Computed values

| formula | symmetry | system | method | computed smallest direct gap [eV] |
|---|---|---|---|---|
| tetragonal LiZnPO4 (lithium zinc phosphate) | I-4 | [001] axis strained uniaxially by +2% | HSE06@PBE | 7.045 |